First-principles data

intermetallic NbRu3RhGa3 in No. 166 was studied in PBEsol, where its formation energy equals -0.5 eV per atom.